First-principles data

[DFT (r2SCAN)] barium cerium tantalum oxide (Ba2CeTaO6) (C2/m): formation energy = -3.4 eV atom⁻¹
[r²SCAN+D4] tetragonal BiOCl: formation energy = -1.5 eV atom⁻¹ [lab value: formation enthalpy -87.3 kcal/mol (298 K)]
[DFT (PBE)] RbFeCl3 (Imm2): formation energy = -1.3 eV atom⁻¹
[DFT (r2SCAN)] L12 CdPt3: formation energy = -0.2 eV atom⁻¹